First-principles data

Crystal	Space group	System	Theory	Net magnetic moment [μB per atom]
Ni4Co2AuIn3	Pm	+1.5% biaxial strain in the (001) plane, other dimensions held	r²SCAN	0.5
AlCo₃IrTi₃	C222₁, no. 20	-	PBEsol	0.3